Simulation summary

Q: What does HSE06+D3(BJ) give for a neutral Cu interstitial defect (Cu_i) in BiIn2SbTe6 (Cm) (supercell of 30 atoms)?
A: The calculated energy gap between occupied and unoccupied states is 0.000 eV.

Q: What does r2SCAN give for a neutral C interstitial defect (C_i) in Y4PdS2 (Cmcm) (28-atom supercell, elemental reference states)?
A: The formation energy E_f is -0.11 eV.

Q: What does HSE06 give for Nb substituting for Ta (site 1 of 2) in Ta3AlB8 (P6/mmm) (1 in 12) (remark: doubtful: it includes the strain energy of another functional's geometry)?
A: The ΔE_sub is -0.27 eV.

Task: estimate the LDA result for the (100) surface of Ag3AsS4 (I-42m) (5.6 Å film).
Answer: EA 4.28 eV

Task: estimate the r2SCAN result for Sc4Pt2CuZn (C2/m).
Answer: N(E) within ~0.4 eV of EF 0.575 states/eV per atom

Task: estimate the r2SCAN result for a neutral vacant Ge site (Va_Ge) (4-fold site) in LiLaGe2 (Pnma) (supercell of 32 atoms).
Answer: N(E) within ~0.4 eV of EF 0.284 states/eV per atom

Task: estimate the PBEsol result for Mg8In3 (C2/m).
Answer: mean atomic volume 22.2 A^3/atom

Q: What does GAM give for a neutral In vacancy (4-fold site) in CuBiIn4Se8 (R3m) (28-atom cell) (remark: doubtful: the moment doesn't fit the electron count, so bands are partly filled on this k-mesh)?
A: The net spin magnetic moment per cell is 0.770 μB and the maximum spin magnetic moment on a single atom is 0.088 μB.

Task: estimate the r2SCAN result for the (001) surface of Fe4B3 (C2/c) (3.7 Å film) (remark: doubtful).
Answer: workfunction 4.61 eV

Task: estimate the r2SCAN result for a neutral vacant N site (Va_N) (site 3 of 6) in Sc4In3AlN8 (Pmm2) (supercell of 32 atoms).
Answer: mean outward NN displacement Δr around the defect 0.042 angstrom and maximum host-atom displacement 0.204 angstrom

Task: estimate the PBEsol result for Cu4Zn3Al2 (P-3m1).
Answer: N(E) within ~0.2 eV of EF 0.171 states/eV per atom

Q: What does PBEsol give for BaSrCaRuO6 (F-43m) (remark: not the ground state; doubtful: the cell and its end members may not have kept one structure)?
A: The excess enthalpy over a mechanical mixture of Fm-3m Ba2CaRuO6 and Fm-3m Sr2CaRuO6 is 2.404 meV atom⁻¹.

Task: estimate the PBEsol result for Li4Mg4Bi3As (P-43m).
Answer: ΔEf -0.49 eV per atom

Q: What does vdW-DF2 give for V18Cu2NiP3 (P3) (remark: doubtful: it includes the strain energy of another functional's geometry)?
A: The ΔEf is -0.14 eV per atom.

Q: What does HISS give for a substitutional P impurity at the Se site (P_Se) (site 2 of 2) in Y8CuSe7 (I4/mmm) (substitution level 1/14)?
A: The N(E) within ~0.4 eV of EF is 0.352 states/eV per atom.

Q: What does r2SCAN+rVV10 give for Ni5Si(010) (Pmmn) (film thickness 10.9 Å)?
A: The workfunction is 4.48 eV.